compound	space group	theory	elastic constant C44 [GPa]	Poisson's ratio (Hill average)	longitudinal speed of sound in a polycrystal [km/s]	transverse speed of sound in a polycrystal [km/s]	elastic Debye temperature [K]
NiCuSr2O3Se	P4/nmm	MACE-MPA-0 (machine-learned potential)	22.12	0.286	4.423	2.421	316.4